Computed values

When Hf3MoW2N6 (space group R32) is calculated with HSE06 hybrid DFT, the average DOS within approximately ±0.4 eV of the Fermi level is 0.315 states/eV per atom and the highest Gamma-point phonon wavenumber of the calculated cell is 635.2 1/cm.
We ran evGW0@r2SCAN on NaScS2 (space group No. 164) and found that its calculated Eg (direct) is 4.718 eV.
We ran DFT (PBEsol) on ordered Ta0.5Nb2.5In (space group No. 139) and found that its minimum optical phonon frequency ω_min at the Γ point (imaginary modes negative) is 89.41 1/cm.
We ran PET-OMat-S (machine-learned potential) on RhNiCuSn (space group No. 216) and found that its mean atomic volume is 14 Å^3/atom.
When SiGe3Cl8 (space group Pm) is calculated with r2SCAN+D3(BJ), the electron effective mass m* is 0.31 m_0.
We ran PBEsol on HSE06 bands with spin–orbit coupling on Ba2SrSb2 (space group P-3m1) and found that its isotropically averaged electron mobility μe at room temperature is 92.47 cm2/V·s, its electron mobility in the ab plane at room temperature is 94.30 cm2/V·s, its μe along c at room temperature is 88.81 cm2/V·s, its hole mobility at room temperature averaged over x, y and z is 80.46 cm2/V·s, its hole drift mobility μp (⊥ c, T = 300 K) is 41.36 cm2/V·s and its c-axis μp at room temperature is 158.7 cm2/V·s.
We ran HSE06 hybrid DFT on YPdZn4 (space group No. 160) and found that its mean atomic volume is 17 Å^3/atom.
We ran PET-OMat-S (machine-learned potential) on YGaN2 (space group No. 160) (constrained to the ScGaN2 lattice) (remark: without LO-TO splitting) and found that its top zone-centre optical mode is 762 1/cm.